Simulation summary

At the r2SCAN+U level, triclinic NaCuMn2F8 [P-1] shows a largest atomic moment of 4.19 μB, a magnetisation of 0.63 T and a lead of parallel spins over the best other order of -42 meV per magnetic atom.